* V12RuGe3 [Pmmm]: HSE06 hybrid DFT near-Fermi-level density of states (DOS, window half-width ≈ 0.4 eV) 0.663 states/eV per atom
* C15 NbCo2: AM05 near-Fermi-level density of states (DOS, window half-width ≈ 0.4 eV) 1.553 states/eV per atom
* Ti3Se2S3Te [P1]: rev-vdW-DF2 near-Fermi-level density of states (DOS, window half-width ≈ 0.4 eV) 0.382 states/eV per atom, E_mix (ref. Ti3S5Te and Ti3Se5Te, both P31m) -0.962 meV atom⁻¹
* Y3NiZn2 [P2/m]: GGA-PBEsol near-Fermi-level density of states (DOS, window half-width ≈ 0.4 eV) 0.683 states/eV per atom, VRH shear modulus G 35.57 GPa, modulus of elasticity (Hill average) 92.09 GPa, Poisson's ratio (Hill) 0.294, polycrystalline longitudinal elastic wave velocity vl 4.462 km/s, isotropic aggregate VS 2.408 km/s